Computed values

crystal	symmetry	system	theory	remark	⁶⁹Ga nuclear quadrupole coupling eQV_zz/h [MHz]	net spin within the atom's Voronoi cell [electrons]
alpha-gallium mononitride	-	Mn-In pair (Mn_Ga–In_Ga), charge +2, spin 1, about C1 symmetry, nucleus: Ga with 4 N at 1.92 to 2.05 Å, 3.19 Å from the atom with the most spin	DD-PBE0 on HSE06 geometries	-	32.2	0.008
beta-gallium sesquioxide	C2/m	vacancy-Be pair (V_O–Be_Ga), charge 0, spin 1/2, on the Ga site with 4 O at a mean 1.84 Å and the O site with 3 Ga at a mean 1.91 Å, about Cs symmetry, nucleus: Ga with 4 O at 1.83 to 1.86 Å, 3.31 Å from the atom with the most spin, mean of 2 alike	PBEsol on HSE06 geometries	this charge is never the stable one	15.8	0.008